Computed values

Within r²SCAN+rVV10, C10H12MnN2O8S2 (P2_1/c) is found to have a magnetic polarization J of 0.17 T. Na4Ce3PaSe8 (R-3m) was studied in r²SCAN+rVV10, where its magnetic polarization J equals 0.13 T and its spin polarisation at the Fermi level equals 99 %. Within r2SCAN, MnCuAuZn (F-43m) is found to have a magnetic polarization J of 0.82 T and a spin polarisation at the Fermi level of -23 %. Within r2SCAN, VMnFe4Si2 (R-3m) is found to have a magnetic polarization J of 0.54 T and a spin polarisation at the Fermi level of 100 %. Within r2SCAN, MnFe6Ga (P-6m2) is found to have a magnetic polarization J of 1.22 T and a spin polarisation at the Fermi level of -50 %. Within r2SCAN, TlMn2S4 (P2/m) is found to have a magnetic polarization J of 0.51 T and a spin polarisation at the Fermi level of 100 %. Ni5Pt3 (Cmmm) was studied in r2SCAN, where its magnetic polarization J equals 0.63 T and its spin polarisation at the Fermi level equals -71 %. Ce2Ti2O7 (Fd-3m) was studied in r²SCAN+U, where its magnetic polarization J equals 0.17 T.